Computed values

Q: What does LDA on r2SCAN+rVV10 geometries give for a free-standing ZrO2 slab (parent phase: tetragonal P42/nmc, orientation: (001), cation layers: 6) (top and bottom surfaces each with 2 HF added per 26 Å², Miller indices of the 3.6 × 3.6 × 5.2 Å cell) (remark: not checked against measurements; the bare film is only metastable; it may have no barrier to the lower form; only metastable)?
A: The E_ads per HF on the clean slab (negative if exothermic) is -2.019 eV.

Q: What does one-shot HSE06 on r2SCAN+rVV10 orbitals and geometries give for a free-standing (101) film of 5 cation layers cut from tetragonal (P42/nmc) HfO2 (indexed on a 3.6 × 3.6 × 5.2 Å cell, with 2 H2O taken up on each face per 45 Å² cell) (remark: the same calculation in r2SCAN+rVV10 missed its lab check; the bare film is only metastable; it may have no barrier to the lower form; only metastable)?
A: The E_ads per H2O on the clean slab (negative if exothermic) is -1.355 eV.